Calculated properties

According to MACE-MPA-0 (machine-learned potential), neutral H at an interstitial site in CdZnSSe (P3m1) (36-atom supercell, referenced to the pure elements) has a defect formation energy of 0.76 eV.
At the PBEsol level, a neutral Li interstitial in ZrPtSi (F-43m) (24-atom cell, from the pure elements) shows a defect formation energy of 0.58 eV.
At the PBE+D3(BJ) level, the neutral O vacancy (next to 1 Ge and 2 Si) in GeSiO$_4$ (P2$_1$/c) (36-atom supercell, referenced to the pure elements) (remark: doubtful: it includes the strain energy of another functional's geometry) shows a defect formation energy of 5.03 eV.
At the PBE level, a neutral In-on-Ga antisite defect in InGaAlSb$_3$ (Imm2) (30-atom supercell, referenced to the pure elements) (remark: doubtful: it includes the strain energy of another functional's geometry) shows a defect formation energy of 0.25 eV.
According to r²SCAN+D3(BJ), neutral H at an interstitial site in Pt$_4$GeSi$_3$ (Pm) (32-atom supercell, referenced to the pure elements) (remark: doubtful: it includes the strain energy of another functional's geometry) has a defect formation energy of 1.34 eV.
According to PET-OMat-S (machine-learned potential), the neutral N vacancy (next to 1 In and 5 Y) in Y$_2$InN$_3$ (I4/mmm) (30-atom supercell, referenced to the pure elements) has a defect formation energy of 2.37 eV.
At the PBEsol level, the neutral In vacancy in HInO$_2$ (Pmn2$_1$) (32-atom supercell, referenced to the pure elements) (remark: doubtful: it includes the strain energy of another functional's geometry) shows a defect formation energy of 9.39 eV.
At the MACE-MPA-0+D3(BJ) (machine-learned potential) level, a neutral single vacancy (site 1 of 2) in Te (C2) (-2% biaxial (11-20) strain, 24-atom supercell, elemental reference states) shows a defect formation energy of 0.60 eV.
According to MACE-MPA-0 (machine-learned potential), a neutral Au-on-Sn antisite defect (next to 3 Au and 3 Cu) in AuCuSn$_2$ (P-6m2) (32-atom supercell, referenced to the pure elements) has a defect formation energy of 0.38 eV.
According to LDA, a neutral Ga-on-In antisite defect in GaAl$_2$InO$_6$ (R3) (40-atom supercell, referenced to the pure elements) (remark: doubtful: it includes the strain energy of another functional's geometry) has a defect formation energy of -0.73 eV.
At the r2SCAN level, the neutral W vacancy in a sheet of WS$_2$ (W-rich, in-plane ε$_{xx}$ = ε$_{yy}$ = +1.2%, 36 atoms per cell) (remark: doubtful: it includes the strain energy of another functional's geometry) shows a defect formation energy of 6.84 eV.
At the PET-OMat-S (machine-learned potential) level, the neutral Ni vacancy in CoNi$_2$Al$_3$ (Cmmm) (24-atom supercell, referenced to the pure elements) shows a defect formation energy of 1.01 eV.